Q: What does r2SCAN+rVV10 give for ScPTe [Pmmn]?
A: The per-atom electron population of the occupied Sc(3d) states is 1.9, the occupied Sc 3d band centre relative to E_F is -2.36 eV, the per-atom electron population of the occupied P(3p) states is 3.5, the occupied P 3p band centre relative to E_F is -3.78 eV, the per-atom electron population of the occupied Te(5s) states is 1.8 and the occupied Te 5s band centre relative to E_F is -10.74 eV.

Q: What does r2SCAN+U give for Mg2HfVO6 [P1]?
A: The Pugh's ratio B/G is 1.91, the speed of sound (longitudinal) is 7.23 km s⁻¹, the v_t is 4.01 km s⁻¹, the v_m is 4.47 km s⁻¹, the Debye temperature T_D is 605 K and the minimum phonon thermal conductivity is 1.8 W/(m K).

Q: What does DFT-r2SCAN give for HfCo2Zn [P4/mmm]?
A: The average Bader volume per Hf atom is 12.7 Å3, the average Bader volume per Co atom is 14.0 Å3 and the average Bader volume per Zn atom is 13.0 Å3.

Task: estimate the DFT-r2SCAN result for Sc3Ru3GaGe2 [P-62m].
Answer: absorption cross section per unit volume of a small sphere in water from 400 to 700 nm 11 μm²/μm³ and absorption cross section per unit volume of a small sphere in water from 700 to 1350 nm 3.6 μm²/μm³

Q: What does DFT-r2SCAN give for LaPt3B [Imma]?
A: The unscreened plasma energy of the conduction electrons is 2.80 eV, the minimum unscreened plasma energy over polarizations is 2.42 eV, the lowest plasmon energy ħω_pl is 14.11 eV, the solar absorptance of an opaque sample is 45 %, the fraction of daylight transmitted by a 10-nm-thick film is 25 % and the width of the photon-energy range with hyperbolic dispersion is 0.00 eV.

Task: estimate the DFT-r2SCAN result for Pd7Ge2Te [I4/mmm].
Answer: ε_2 at 3 eV excluding the intraband (Drude) term 11 and ε_2 at 5 eV excluding the intraband (Drude) term 6.6

Q: What does DFT-r2SCAN give for Na5H7Se4O18 [P-1]?
A: The m_h* along a is 4.2 mₑ.

Q: What does r2SCAN+SOC give for C16H16BeN2O3 [P-1]?
A: The valence-band spin-splitting energy is 0.00 meV, the valence-band spin-splitting constant is 0.00 eV Å, the conduction-band spin splitting Δ_c is 0.00 meV and the CB spin-splitting coefficient α is 0.00 eV Å.

Q: What does DFT-HSE06 give for AgVAsO6 [C2/c]?
A: The computed minimum direct band gap is 1.89 eV.

Task: estimate the r2SCAN+rVV10 result for Ba3In2SnBi6 [P-3m1].
Answer: absorption cross section per unit volume of a small sphere in water from 400 to 700 nm 19 μm²/μm³ and absorption cross section per unit volume of a small sphere in water from 700 to 1350 nm 4.5 μm²/μm³

Q: What does DFT-r2SCAN give for Sr4Pd2Ag3 [C2/m]?
A: The absorption cross section per unit volume of a small sphere in water from 400 to 700 nm is 40 μm²/μm³ and the absorption cross section per unit volume of a small sphere in water from 700 to 1350 nm is 6.8 μm²/μm³.

Task: estimate the DFT-r2SCAN result for ZrPd9Al2 [P4/mmm].
Answer: Re ε_r at 633 nm wavelength 7.3 and imaginary part of the dielectric function at 633 nm 33

Q: What does DFT-HSE06 give for Ba2CaV2Si4O14 [P1]?
A: The computed band gap is 3.35 eV.

Q: What does DFT-r2SCAN give for Rb3TcF8 [P63mc]?
A: The d_NN(Tc–F) is 1.92 Å and the d_NN(Rb–F) is 2.78 Å.

Q: What does DFT-r2SCAN give for Sc3ZrAl8 [R3m]?
A: The per-atom electron population of the occupied Sc(3d) states is 1.9, the occupied Sc 3d band centre relative to E_F is -1.45 eV, the per-atom electron population of the occupied Zr(4d) states is 3.2, the occupied Zr 4d band centre relative to E_F is -1.61 eV, the per-atom electron population of the occupied Al(3p) states is 2.4 and the occupied Al 3p band centre relative to E_F is -3.47 eV.

Q: What does DFT-r2SCAN give for Sc6P3Se2S [C2/m]?
A: The ω_p is 4.15 eV, the RMS Fermi velocity is 5.77 ×10⁵ m/s, the bulk resistivity × electron mean free path is 17.2 ×10⁻¹⁶ Ω m², the ω_p,min is 3.42 eV, the ħω_p (max) is 4.58 eV and the figure of merit ρλ along the optimal transport axis is 14.6 ×10⁻¹⁶ Ω m².

Q: What does r2SCAN+U+rVV10 give for Na2Co(H2P2O7)2·4H2O [P21/m]?
A: The d_NN(H–O) is 0.96 Å, the d_NN(P–O) is 1.50 Å, the d_NN(Co–O) is 2.08 Å and the d_NN(Na–O) is 2.26 Å.

Q: What does r2SCAN+rVV10 give for Ag2SiTe3 [Cmc21]?
A: The elastic modulus c44 is 11.4 GPa, the elastic modulus c55 is 12.8 GPa and the elastic modulus c66 is 13.5 GPa.

Q: What does DFT-r2SCAN give for MgRh2In [P4/mmm]?
A: The ω_p is 5.53 eV, the RMS Fermi velocity is 7.36 ×10⁵ m/s, the bulk resistivity × electron mean free path is 12.6 ×10⁻¹⁶ Ω m², the ω_p,min is 5.51 eV, the ħω_p (max) is 5.57 eV and the figure of merit ρλ along the optimal transport axis is 12.5 ×10⁻¹⁶ Ω m².

Q: What does DFT-r2SCAN give for the 119Sn Mössbauer spectrum of AuSn2S [R-3m]?
A: The tin isomer shift referenced to SnO2 or CaSnO3 is 2.83 mm/s, the quadrupolar splitting for Sn is -0.13 mm/s, the electric field gradient V_zz at Sn is 1.56 ×10²¹ V/m² and the Sn-site field-gradient asymmetry parameter is 0.00.

Task: estimate the DFT-r2SCAN result for La6IrPt2N [P21/c].
Answer: average volume per atom 27.1 Å3/atom

Task: estimate the DFT-r2SCAN result for Hf2MoFe3 [R-3m].
Answer: absolute local spin moment on Hf including SOC 0.17 Bohr magnetons and absolute local spin moment on Fe including SOC 2.44 Bohr magnetons

Task: estimate the r2SCAN+U result for Fr2AgCoF6 [Immm].
Answer: conduction-band density-of-states effective mass 17 mₑ, effective density of states in the conduction band at 300 K 1.8e+21 per cm³, ΔE to next CB (same spin) 0.24 eV, effective mass of holes 3.5 mₑ, valence-band density-of-states effective mass 8.1 mₑ and VB effective density of states at 300 K 5.8e+20 per cm³

Q: What does DFT-r2SCAN give for La5RhAu2 [Pbam]?
A: The average volume per atom is 29.9 Å3/atom.